Simulation summary

In<sub>2</sub>PdPtSr (P4/nmm) | DFT-r2SCAN | average atomic basin volume of strontium from Bader analysis: 19.8 Å3 | average atomic basin volume of palladium from Bader analysis: 24.2 Å3 | average atomic basin volume of platinum from Bader analysis: 30.6 Å3 | average atomic basin volume of indium from Bader analysis: 21.2 Å3
BiSc<sub>4</sub>SeTe<sub>2</sub> (P2/m) | DFT-r2SCAN | average atomic basin volume of bismuth from Bader analysis: 38.8 Å3 | average atomic basin volume of scandium from Bader analysis: 12.5 Å3 | average atomic basin volume of tellurium from Bader analysis: 38.6 Å3 | average atomic basin volume of selenium from Bader analysis: 31.2 Å3
HgInS (C2/m) | r2SCAN+rVV10 | average atomic basin volume of mercury from Bader analysis: 32.7 Å3 | average atomic basin volume of indium from Bader analysis: 22.5 Å3 | average atomic basin volume of sulfur from Bader analysis: 27.8 Å3
Co<sub>3</sub>Hf<sub>2</sub>Si<sub>5</sub> (Cmc2<sub>1</sub>) | DFT-r2SCAN | average atomic basin volume of hafnium from Bader analysis: 12.5 Å3 | average atomic basin volume of cobalt from Bader analysis: 13.5 Å3 | average atomic basin volume of silicon from Bader analysis: 13.5 Å3
Ac<sub>3</sub>I<sub>2</sub>O<sub>10</sub> (I4/mmm) | DFT-r2SCAN | average atomic basin volume of actinium from Bader analysis: 20.9 Å3 | average atomic basin volume of iodine from Bader analysis: 12.6 Å3 | average atomic basin volume of oxygen from Bader analysis: 14.1 Å3
Bi<sub>2</sub>MgRb<sub>2</sub>Zn (Ibam) | r2SCAN+rVV10 | average atomic basin volume of rubidium from Bader analysis: 31.6 Å3 | average atomic basin volume of magnesium from Bader analysis: 8.4 Å3 | average atomic basin volume of zinc from Bader analysis: 19.8 Å3 | average atomic basin volume of bismuth from Bader analysis: 55.0 Å3
La2Pt6SiB (I4mm) | DFT-r2SCAN | average atomic basin volume of lanthanum from Bader analysis: 18.9 Å3 | average atomic basin volume of platinum from Bader analysis: 20.9 Å3 | average atomic basin volume of silicon from Bader analysis: 7.9 Å3 | average atomic basin volume of boron from Bader analysis: 7.5 Å3
As<sub>6</sub>O<sub>24</sub>SrTi<sub>4</sub> (R-3) | DFT-r2SCAN | average atomic basin volume of strontium from Bader analysis: 18.2 Å3 | average atomic basin volume of titanium from Bader analysis: 6.8 Å3 | average atomic basin volume of arsenic from Bader analysis: 7.6 Å3 | average atomic basin volume of oxygen from Bader analysis: 15.9 Å3
Ti2V3Ru (R-3m) | DFT-r2SCAN | average atomic basin volume of titanium from Bader analysis: 11.4 Å3 | average atomic basin volume of vanadium from Bader analysis: 14.2 Å3 | average atomic basin volume of ruthenium from Bader analysis: 23.1 Å3
Er<sub>3</sub>K<sub>3</sub>S<sub>8</sub>Zr (R-3m) | r2SCAN+rVV10 | average atomic basin volume of potassium from Bader analysis: 21.1 Å3 | average atomic basin volume of erbium from Bader analysis: 14.7 Å3 | average atomic basin volume of zirconium from Bader analysis: 12.6 Å3 | average atomic basin volume of sulfur from Bader analysis: 32.4 Å3
AuFePd<sub>3</sub> (C2/c) | DFT-r2SCAN | average atomic basin volume of iron from Bader analysis: 10.9 Å3 | average atomic basin volume of palladium from Bader analysis: 15.5 Å3 | average atomic basin volume of gold from Bader analysis: 17.6 Å3
Br<sub>2</sub>Cl<sub>6</sub>Zr (C2/c) | r2SCAN+rVV10 | average atomic basin volume of zirconium from Bader analysis: 12.1 Å3 | average atomic basin volume of bromine from Bader analysis: 31.0 Å3 | average atomic basin volume of chlorine from Bader analysis: 31.6 Å3
C15H12BrNO2S (P-1) | r2SCAN+rVV10 | average atomic basin volume of carbon from Bader analysis: 9.1 Å3 | average atomic basin volume of hydrogen from Bader analysis: 6.7 Å3 | average atomic basin volume of oxygen from Bader analysis: 16.1 Å3 | average atomic basin volume of nitrogen from Bader analysis: 17.2 Å3 | average atomic basin volume of sulfur from Bader analysis: 26.6 Å3 | average atomic basin volume of bromine from Bader analysis: 35.6 Å3
N<sub>2</sub>SbSe<sub>2</sub> (C2/m) | r2SCAN+rVV10 | average atomic basin volume of antimony from Bader analysis: 19.4 Å3 | average atomic basin volume of nitrogen from Bader analysis: 19.3 Å3 | average atomic basin volume of selenium from Bader analysis: 33.3 Å3
Ac<sub>2</sub>CeO<sub>6</sub>Y (P2<sub>1</sub>/c) | r2SCAN+U | average atomic basin volume of cerium from Bader analysis: 17.4 Å3 | average atomic basin volume of yttrium from Bader analysis: 12.3 Å3 | average atomic basin volume of actinium from Bader analysis: 22.4 Å3 | average atomic basin volume of oxygen from Bader analysis: 15.6 Å3
La3FeSn (Pm-3m) | DFT-r2SCAN | average atomic basin volume of lanthanum from Bader analysis: 25.6 Å3 | average atomic basin volume of iron from Bader analysis: 18.0 Å3 | average atomic basin volume of tin from Bader analysis: 48.3 Å3